{"compound": "gas-phase reaction ZnF → Zn + F", "method": "a collision-limit estimate on CCSD(T)//PBE0-D3(BJ)", "remark": "not checked against measurements", "log10 of an upper bound on the high-pressure rate constant in s⁻¹ (200 °C)": -16.7, "log10 of an upper bound on the high-pressure rate constant in s⁻¹ (300 °C)": -11.2, "log10 of an upper bound on the high-pressure rate constant in s⁻¹ (400 °C)": -7.4}
{"compound": "polar o-phase (Pca21) Hf₀.₅Zr₀.₅O₂ (001) layer between two grounded Ir (001) contacts", "system": "thickness = 8 cation planes, ordered alloy configuration, misfit strain applied to the fcc Ir electrodes, abrupt interfaces and a single domain assumed, polarization w.r.t. nonpolar cubic fluorite", "method": "r2SCAN+rVV10", "remark": "the same calculation in HSE06 missed its lab check; the electrode is strained by up to 7.4%; an electrode reconstructed", "electron barrier (interface that the polarization points away from) [eV]": 2.29, "electron barrier (interface that the polarization points toward) [eV]": 2.77, "hole barrier (interface that the polarization points away from) [eV]": 2.32, "hole barrier (interface that the polarization points toward) [eV]": 1.84}
{"compound": "orthorhombic Hf₀.₅Zr₀.₅O₂(100) film on an amorphous SiO₂ substrate", "system": "O atom (bonded to 2 Zr at 2.02 to 2.23 Å and 1 Hf at 2.11 Å; 3.0 Å from the defect's centre; 1.8 Å into the orthorhombic Hf0.5Zr0.5O2 from the interface) at an O vacancy (charge 0; 0.3 Å into the orthorhombic Hf0.5Zr0.5O2 from the interface) in a stack", "method": "PBEsol ΔSCF on HSE06 geometries", "remark": "atoms' shifts narrowly missed their lab check; one small model of the interface; the alloy is an ordered stand-in", "core-level O 1s binding-energy shift (relative to the same atom without the defect) [eV]": -0.02, "initial-state part of the O 1s shift (relative to the same atom without the defect) [eV]": 0.02, "final-state (screening) part of the O 1s shift (relative to the same atom without the defect) [eV]": -0.04}
{"compound": "α-cristobalite SiO₂(101) with a single-silanol density of 4.9 nm⁻²", "system": "band of the O-H stretch of OH bonded to Si (2 modes per cell) at the reacting site before the step O-H* + Ru(EtCp)(dmpd) → O-Ru(EtCp)* + Hdmpd (dmpd = 2,4-dimethylpentadienyl), 1.6 nm² supercell", "method": "r2SCAN+rVV10", "mean length of the stretching bonds [Å]": 0.964, "Cartesian force constant between the bond's two atoms (along the bond) [eV/Å²]": 48.9}